Simulation summary

compound & space group & case & method & remark & result \\
\hline
hydroxylated h-La$_{2}$O$_{3}$(0001) with 10.0 OH nm⁻² & - & Hf atom (in C6H17HfN2O; bonded to 2 N and O, and to 3 O of the surface) of the adsorbed product of the step O-Hf(NEtMe)3* + H2O → O-Hf(NEtMe)2(OH)* + HNEtMe (earlier: Hf(NEtMe)4 binds at O-H and loses NEtMe as HNEtMe), at a coverage of 0.83/nm² & r²SCAN on r²SCAN+rVV10 geometries & one of several forms of this termination; the surface is metastable, as it has a lower form; the product may have lower forms; a little less sure, as it converged slowly & Bader charge of Hf (with the core hole, counting its charge) 2.59 e; adsorbate's gain of Bader electrons with the core hole (which overstates the charge transfer) 0.37 \\
the reaction BN(C(CH3)(NCH3))(CH3)* → Me-amd* + B* on Co(0001) & - & Me-amd: N,N'-dimethylacetamidinate & RPBE//rev-vdW-DF2 & - & activation barrier from the adsorbed reactant 1.97 eV \\
SiO$_{2}$(101) (α-cristobalite, 4.9 single silanols/nm²) & - & band of the C-C stretch of CH bonded to two C (mixed with the bend of CH bonded to two C; the 3rd highest in wavenumber of 4 such; one mode per cell) at the reacting site after the step O-H* + SiPh(OMe)3 → O-SiPh(OMe)2* + MeOH, supercell cross-section 1.6 nm² & rev-vdW-DF2 & the product may have lower forms & mean length of the stretching bonds 1.405 Å \\
amorphous gallium zinc oxide with an atomic Ga:Zn ratio of 1:2 & - & Zn atom (bonded to 4 O; 2.59 Å from the defect) at interstitial H (charge +1; as a hydroxyl; nearest metals Zn at 2.4 Å, Zn at 2.5 Å, Zn at 2.6 Å, Zn at 3.2 Å and Zn at 3.2 Å) & r2SCAN meta-GGA & not checked against measurements; a learned potential made the glass; without the cell's charged background, about 0.2 eV higher per unit of positive charge; with the core hole its sign may differ & initial-state Zn 1s binding-energy shift (relative to its element's mean in the defect-free film) -0.16 eV; initial-state Zn 1s binding-energy shift (relative to the same atom without the defect) -0.04 eV \\
TiBr$_{4}$* → TiBr$_{3}$* + Br* on Si-terminated C54-TiSi$_{2}$(111) with 17.6 H/nm² preadsorbed & - & cell cross-section 1.36 nm^2 & rev-vdW-DF2 & this method missed its lab check on clean surfaces' barriers; the layer has a lower arrangement that the search missed; the surface itself rearranges; the search may have missed a lower arrangement of the layer; may include a further rebuilding of the surface & energy of the transition state relative to the gas-phase reactant 0.31 eV \\
B diffusion along the Σ7 (321)[-111] symmetric tilt grain boundary in bcc Mo & - & - & RPBE & the same calculation in r2SCAN missed its lab check & migration barrier of the interstitial B (along [-111]) 0.74 eV; migration barrier of the interstitial B (along [1-45]) 3.21 eV \\
Ru & P6$_{3}$/mmc, No. 194 & interstitial-interstitial H–O complex, supercell of 96 sites, d(H–O) = 4.86 Å, no host neighbors in common, CN(H–Ru) = 6, CN(O–Ru) = 4 & r2SCAN meta-GGA & - & change in the relaxation volume on pairing -0.1 Å³; largest displacement of a host atom 0.38 Å; Bader charge of H -0.20 e; shortest H-Ru distance 1.91 Å; Bader charge of O -0.96 e; shortest O-Ru distance 1.88 Å \\
polar orthorhombic HfO$_{2}$ (space group 29) with a cation-site Ce fraction of 12.5% & - & (111) film, +2% biaxial strain, Hf$_{28}$Ce$_{4}$O$_{64}$ SQS cell, homogeneous polarization switching with polar and spacer layers interchanged & r2SCAN meta-GGA & not checked against measurements; another path to the same state is lower & switching barrier 33.6 meV per formula unit \\
P-doped silica glass (PSG, atomic P/Si = 1/8, Si$_{32}$P$_{4}$O$_{74}$ supercell) & - & reaction Si-O + H2S → Si-SH + H-O of one molecule with one Si-O bond, for one 1.62 Å Si–O bond chosen for its low-energy transition state, attacked Si coordinated by 4 O, leaving O by 2 Si, Si–O–Si angle 132° & PBE0-D3(BJ) on r²SCAN+rVV10 geometries & barely checked against measurements; the glass is a bond-switching model; probably about 0.2 eV too low, to judge by coupled cluster on molecules & transition-state energy (relative to the free gas and the empty glass) 1.20 eV; activation barrier (from the molecule's lowest state beside the bond) 1.42 eV \\
N$_{2}$ adsorbed on the (111) surface of iridium precovered with 1.9 hfac per nm² & - & 1.61 nm² cell, hfac: hexafluoroacetylacetonate & r²SCAN+rVV10//rev-vdW-DF2 & the same calculation in rev-vdW-DF2 missed its lab check on clean surfaces; the clean surface's cell may differ in width & change in adsorption energy from the clean surface (positive if weaker) 0.15 eV \\
an α-In2Se3-type monolayer of GaInSSe2 (Se-Ga-S-In-Se from the bottom) & - & the polar form is the one with its fourfold metal below, in the reversed form with its fourfold metal above, on the polar form's lattice & PBEsol with spin-orbit coupling & not checked against measurements & valence band maximum relative to the vacuum above (at Γ) -5.307 eV; conduction band minimum relative to the vacuum above (at Γ) -3.918 eV \\
clean AlN(10$\bar{1}$0) surface & - & C atom (bonded to H and 2 C; one of 5 alike) of intact adsorbed aniline, at a coverage of 1.08/nm² & r²SCAN ΔSCF on r²SCAN+rVV10 geometries & not checked against measurements & core-level C 1s binding-energy shift (relative to C bonded to H and 2 C in gaseous aniline, a mean over 5 such atoms) 0.42 eV; initial-state part of the C 1s shift (relative to C bonded to H and 2 C in gaseous aniline, a mean over 5 such atoms) 1.69 eV; final-state (screening) part of the C 1s shift (relative to C bonded to H and 2 C in gaseous aniline, a mean over 5 such atoms) -1.27 eV \\
amorphous gallium zinc oxide with an atomic Ga:Zn ratio of 2:1 & - & O atom (bonded to 3 Ga and 1 Zn at 1.86 to 2.13 Å), quenched, defect-free, sample ID 6 & LAK on r²SCAN geometries & such values missed their lab check; a learned potential made the glass & quadrupole coupling C_Q of ¹⁷O 3.86 MHz \\
an extra Pt atom in amorphous Ni50Zr50 & - & relaxed from the largest voids, mean over sites & r2SCAN meta-GGA & this method missed its lab check; a learned potential made the glass; single hops understate the barrier to diffusion & barrier of the easiest single hop 1.04 eV \\
the transition state of the gas-phase protolysis SiH3N(CH3)2 + CH3CH2OH → SiH2(N(CH3)2)(OCH2CH3) + H2 & - & singlet path & ωB97X-D3(BJ) & - & H-H distance (forming bond) 1.14 Å; H-H Mayer bond order (forming bond) 0.37 \\
clean GaN(10$\bar{1}$0) surface & - & surface N atom (bonded to 3 Ga, and to Si of the adsorbate; 0.1 Å above the adsorbate-free surface's top heavy atom; one of 2 alike) beside reacted Si2Cl6 (split into Cl4Si2 (on Ga and N) and 2 × Cl (on Ga)), at a coverage of 1.01/nm² & r²SCAN on r²SCAN+rVV10 geometries & other products may be lower & Bader charge of N (ground state) -1.86 e; Bader charge of N (with the core hole, counting its charge) -1.50 e \\
Re & P6$_{3}$/mmc, No. 194 & freestanding nanowire (growth direction [0001], diameter 0.74 nm), 13-atom repeat unit & RPBE on rescaled r²SCAN geometries & - & density of states at the Fermi level 0.876 states/(eV atom) \\
(2×1)-reconstructed Si(100) surface with one Si–OH and one Si–H per dimer, all Si–OH on the same side of the row & - & C atom (bonded to 3 H and N; one of 8 alike) of intact adsorbed Zr(NMe2)4, at a coverage of 0.85/nm² & HSE06 ΔSCF on r²SCAN+rVV10 geometries & not checked against measurements; the surface is metastable, as it has a lower form; at best metastable, as a reacted form is lower & core-level C 1s binding-energy shift (relative to C bonded to 3 H and N in gaseous Zr(NMe2)4, a mean over 8 such atoms) -1.31 eV \\
the reaction MoBr4* + Si* → MoBr3* + SiBr* on Si-terminated Mo5Si3(110) & - & - & r²SCAN+rVV10//rev-vdW-DF2 & the same calculation in rev-vdW-DF2 missed its lab check; only an estimate, as no saddle converged; the top lies below the separated reactants or products & activation barrier from the separately adsorbed reactants -0.23 eV \\
α-Al$_{2}$O$_{3}$ & - & ($\mathrm{Ge_{Al}}$–$\mathrm{Cl_{O}}$) defect complex, charge -1, spin 1/2, about C1 symmetry, nucleus: Cl with 3 Al at 2.12 to 2.22 Å and 1 Ge at 2.65 Å, part of the defect, 2.65 Å from the atom with the most spin & PBEsol on HSE06 geometries & the sign means little, as η is near 1 & quadrupole coupling eQVzz/h of ³⁵Cl 16.4 MHz \\
substitutional Zr at the Mo site 4.6 Å below the Si-terminated (10$\bar{1}$1) surface of hexagonal MoSi$_{2}$ & - & - & r²SCAN+rVV10 on rescaled rev-vdW-DF2 geometries & the same calculation in rev-vdW-DF2 missed its lab check on pure metals & substitution energy (Zr taken from solid Zr, Mo returned to solid Mo) 0.30 eV \\
monoclinic HfO$_{2}$ & P2$_{1}$/c, No. 14 & ($\mathrm{V_{O}}$–$\mathrm{Y_{Hf}}$) defect complex, O site type: 3 × Hf at mean 2.08 Å, spin polarization 0 μB at q = -1 and 1 μB at q = -2 & DD-r²SCAN & the pair isn't bound at some charges; the host also self-traps holes; such values missed their lab check & vertical emission energy if radiative (hole capture at charge -2) 5.22 eV \\
amorphous In-Ga oxide (In:Ga = 1:2) & - & Ga atom (bonded to 4 O; 3.40 Å from the defect) at interstitial H (charge -1; as H on metal; nearest metals Ga at 1.7 Å, In at 2.1 Å, Ga at 2.5 Å, Ga at 3.1 Å and Ga at 3.4 Å) & LAK on r²SCAN geometries & such values missed their lab check; a learned potential made the glass; usually not the lowest form at this charge & quadrupole coupling C_Q of ⁷¹Ga 16.3 MHz \\
a-InGaZnO (In:Ga:Zn = 3:1:1) & - & O atom (bonded to 3 In and 1 Ga at 2.08 to 2.41 Å), quenched, defect-free, sample ID 7 & LAK on r²SCAN geometries & such values missed their lab check; a learned potential made the glass & quadrupole coupling C_Q of ¹⁷O 1.00 MHz \\
InGaZnO$_{4}$ & P2/m, No. 10 & ($\mathrm{V_{In}}$–$\mathrm{Si_{Ga}}$) defect complex, cations ordered, In site, first shell of 6 O with mean distance 2.19 Å, m$_{tot}$ = 2 μB at q = +2 and 1 μB at q = +1 & r2SCAN meta-GGA & the same atoms are lower as another defect; this method missed its lab check & transition level above valence band (+2/+1) 0.13 eV; transition level below conduction band (+2/+1) 1.66 eV \\
4H-SiC & P6$_{3}$mc, No. 186 & ($\mathrm{O_{i}}$–$\mathrm{V_{Si}}$) defect complex, at the h site of Si, total magnetic moment 0 μ_B for q = 0 and 1 μ_B for q = -1 & HSE06 hybrid DFT & the same atoms are lower as another defect; the spin is unsure; may be a broken-symmetry spin state; such barriers missed their lab check, and real ones can be far lower & Marcus capture barrier (hole capture at charge -1) 1.27 eV \\
aqueous Si-Si bond oxidation reaction SiH$_{2}$(SiH$_{3}$)-SiH$_{3}$ + H$_{2}$O$_{2}$ (cluster model of silicon) & - & microsolvated with 1 extra H2O, 1 mol·L⁻¹ etchant, oxidation in several steps & ωB97M-V/C-PCM//B3LYP-D4 & this method missed its lab check & Gibbs energy of the reactant complex relative to the separated reactants (25 °C) 32.0 kJ/mol; Gibbs energy of the first transition state relative to the separated reactants (Si-O forms, 25 °C) 149.4 kJ/mol; Gibbs energy of the intermediate relative to the separated reactants (with the bond whole, 25 °C) 144.6 kJ/mol; Gibbs energy of the second transition state relative to the separated reactants (Si-O forms, Si-Si breaks and O-O breaks, 25 °C) 147.1 kJ/mol; Gibbs energy of the product complex relative to the separated reactants (25 °C) -464.9 kJ/mol \\
SiH$_{3}$(NiPr$_{2}$)/In$_{0.5}$Ga$_{0.5}$As(110), clean surface & - & molecularly adsorbed at 0.69 per nm² & RPBE-D3//r²SCAN+rVV10 & the same calculation in r2SCAN+rVV10 missed its lab check; the alloy is an ordered stand-in & adsorption energy (negative if bound) -0.67 eV \\
InAl$_{3}$P$_{4}$ & P$\bar{4}$3m, No. 215 & $\mathrm{Fe_{i}}$ defect, ordered phase of the alloy & r²SCAN with HSE06 band edges & a lower state may be missing; such peaks were too low in GaN & emission peak if radiative (electron capture at charge +2) 1.50 eV \\
α-AlF$_{3}$(01$\bar{1}$2) at the pentacoordinated surface site & - & ligand transfer F* + SiCl(CH3)3 → Cl* + SiF(CH3)3, which hands Cl to a top Al atom (originally bonded to 5 F), 1.92 nm^2 surface supercell & ωB97M-V//r²SCAN+rVV10 & not checked against measurements; the ligand ends on another atom & reaction energy (from the separated reactants to the separated products) -0.07 eV; desorption energy of the gaseous product 1.14 eV \\
amorphous In2O3 (in cells of 150 atoms) & - & - & r2SCAN meta-GGA & a learned potential made the glass; not checked against measurements & mean electron effective mass 0.179 m_e \\
zinc-blende ZnS & - & potassium-for-zinc substitution & HSE06 hybrid DFT & the host's gap may be too narrow; not checked against measurements & transition level above valence band (+1/-1) 0.66 eV; transition level below conduction band (+1/-1) 2.71 eV \\